{"compound": "bismuth scandate", "space_group": "Pnma", "method": "DFT-r2SCAN", "electron band mass [m_e]": 0.66}
{"compound": "Ba2MgPt2", "space_group": "Immm", "method": "DFT-r2SCAN", "principal EFG component Vzz at the Ba site [×10²¹ V/m²]": 9.08, "electric field gradient asymmetry η at the barium nucleus": 0.75, "absolute value of the nuclear quadrupole coupling constant of barium [MHz]": 51.8, "highest ν_NQR(Ba) [MHz]": 28.2, "principal EFG component Vzz at the Mg site [×10²¹ V/m²]": 2.84, "electric field gradient asymmetry η at the magnesium nucleus": 0.94}